First-principles data

* wurtzite zinc monoxide (P6$_3$mc, No. 186), vacancy-vacancy pair ($\mathrm{V_{O}}$–$\mathrm{V_{Zn}}$), charge +2, spin 1, about Cs symmetry, nucleus: Zn with 4 O at 1.93 to 2.00 Å, 2.0 Å from the atom with the most spin, mean of 2 alike: DD-PBE0 on HSE06 geometries (remark: the isotropic part lacks core polarization) isotropic ⁶⁷Zn hyperfine coupling a -9.83 MHz, axial ⁶⁷Zn hyperfine coupling b (A∥ = a + 2b) -0.98 MHz